Computed values

LaPdSn2 (space group Cmcm); r2SCAN meta-GGA; heat of formation -0.8 eV/atom
elpasolite Cs2NaTmF6; DFT (PBE); heat of formation -3.4 eV/atom